Within DFT (r2SCAN), a Th3P4-type Nd3S4(100) slab (outermost layer a half-occupied layer of Nd, subsurface 2 S) is found to have an isotropic surface stress f (tensile positive) of 0.9 N/m.